DFT results

formula & space group & system & theory & remark & result & expt. \\
\hline
MoSeTe & P21/m & sheet, 2 layers & PBE+D3(BJ) & - & cleavage energy Ecl 0.55 J/m² & - \\
hematite (Fe2O3) & - & - & r²SCAN & doubtful: the cells may be in different spin or electronic states, so their differences needn't come from the stated change & magnetic moment 2.00 Bohr magnetons per atom & saturation moment per atom 0.002 μB (α (hematite), in a saturating field, along perpendicular to [111], weak ferromagnetic moment of canted antiferromagnet) \\
Ta2O5 & Pmmn & (010) surface, 6.5 Å film & GGA-PBEsol & - & mean distance to the closest neighbouring atom 1.927 Å; height difference between the highest and lowest nuclei in the film 4.527 Å; shortest interatomic distance 1.878 Å & - \\
In2TaVO8 & Amm2 & - & PET-OMAD-S (machine-learned potential) & - & bulk modulus 75 GPa & - \\
monoclinic P2W (100) surface & - & 14.8 Å film & vdW-DF2 & - & work function Φ 4.64 eV & - \\
O2Si (110) surface & C2221, orthorhombic & 4.3 Å film & r²SCAN & doubtful: it includes the strain energy of another functional's geometry & surface formation energy 0.68 J/m² & O2Si (amorphous): mean surface energy 0.26 J/m² (siloxane (Si-O-Si) surface) \\
N6Ti5Zr (100) surface & C2/m, monoclinic & 6.5 Å film & GGA-PBE & - & work function Φ 3.03 eV & - \\
InN (110) surface & F-43m, cubic & 14.3 Å film & LDA (VWN) & doubtful: it includes the strain energy of another functional's geometry & surface formation energy 1.53 J/m² & - \\
Ga3S2Se & C2/m, monoclinic & sheet, 1 layer & LDA & - & valence band maximum below the vacuum level 6.12 eV & - \\
NbNiSi & F-43m, cubic & - & GGA-PBEsol & - & a-axis lattice constant 5.614 Å & - \\
ordered W0.75Mo0.25Te2 & Pmm2, orthorhombic & Mo_{W}× center (site 2 of 3), 24-atom cell, from the pure elements & rev-vdW-DF2 & - & defect formation enthalpy ΔHf -0.62 eV & - \\
GeN8Si4Zr & Pm, monoclinic & - & GFN1-xTB (tight binding) & - & Voigt–Reuss–Hill shear modulus 48.73 GPa; VRH-averaged elastic modulus E 129.5 GPa; Γ-point frequency of the computational cell's topmost phonon branch 995.9 cm⁻¹; ν (Hill average) 0.329; isotropic aggregate VP 7.050 km/s; polycrystalline transverse sound velocity 3.559 km/s & - \\
Al4P2AsSb & Pmm2 & - & GGA-PBE & - & hole effective mass (harmonic mean over directions) 0.374 mₑ; Voigt–Reuss–Hill shear modulus 39.62 GPa; VRH-averaged elastic modulus E 99.63 GPa; Γ-point frequency of the computational cell's topmost phonon branch 387.6 cm⁻¹; ν (Hill average) 0.257; HV (empirical estimate) 5.982 GPa & - \\
ordered CdS0.75Se0.25 & P3m1, trigonal & In_{Cd} center (site 2 of 4), 25% In & GGA-PBEsol & - & calculated energy separation between the highest filled and lowest empty states 0.000 eV & - \\
TiNbO4 & Cmmm & (010) surface, 3.4 Å film & SevenNet-0 (machine-learned potential) & - & surface formation energy 0.87 J/m² & - \\
2H delafossite CuInO2 (11-20) surface & - & 5.0 Å film & GGA-PBE & - & surface formation energy 0.83 J/m² & - \\
Cd5S2SeTe2 (11-20) surface & R3m, rhombohedral & 8.7 Å film & GGA-PBEsol & - & surface formation energy 0.26 J/m² & - \\
ordered W0.6Mo0.4Si2 (010) surface & Fmmm, orthorhombic & 7.8 Å film & r2SCAN+rVV10 & - & work function Φ 4.63 eV & - \\
MgBr2 & - & sheet & r²SCAN & - & CBM depth below vacuum 2.78 eV & - \\
wurtzite OZn (10-10) surface & P63mc, hexagonal & 8.4 Å film & RPBE+D3 & doubtful: it includes the strain energy of another functional's geometry & surface formation energy 1.22 J/m² & - \\
PtNiGe & Pmmn & (100) surface, 9.8 Å film & r²SCAN & - & average DOS within approximately ±0.2 eV of the Fermi level 0.503 states/eV per atom & - \\
SSeSn & C2/m, monoclinic & sheet, 1 layer & PBE+D3(BJ) & - & mean distance to the closest neighbouring atom 2.635 Å; thickness between the outermost atoms 3.263 Å; a-axis lattice constant 3.748 Å; cell parameter along the b axis 6.475 Å & - \\
Zr2Sn2S5Se3 & - & sheet & PBE+SOC & doubtful: it includes the strain energy of another functional's geometry & formation energy per atom -0.88 eV/atom & - \\
InSbSe3 & R3m, rhombohedral & sheet, 2 layers & vdW-DF-cx & doubtful & CBM depth below vacuum 4.58 eV & - \\